First-principles data

Formula, Space group, System, Functional, Remark, Orientationally averaged effective hole mass (harmonic average) [m0]
Cu2TeI6, R-3, -, optB88-vdW, doubtful, 0.598
NaSrHfNbO6, #216, +2% equibiaxial strain in (001), r2SCAN, doubtful, 1.498